Q: What does LDA give for IrAl2 (P4/mmm)?
A: The DOS near E_F (about ±0.2 eV) is 0.312 states/eV per atom and the mean carrier speed at the Fermi energy is 8.686 10⁵ m/s.

Q: What does AM05 give for N2 Ta1 Ti1 (P4/mmm)?
A: The DOS near E_F (about ±0.2 eV) is 0.445 states/eV per atom and the mean carrier speed at the Fermi energy is 8.089 10⁵ m/s.

Task: estimate the PBEsol+SOC result for Ge2 Ta1 Ti1 (Pmm2).
Answer: DOS near E_F (about ±0.2 eV) 0.461 states/eV per atom and mean carrier speed at the Fermi energy 5.863 10⁵ m/s

Task: estimate the SCAN result for C2 Hf1 V1 W1 (R3m).
Answer: DOS near E_F (about ±0.2 eV) 0.289 states/eV per atom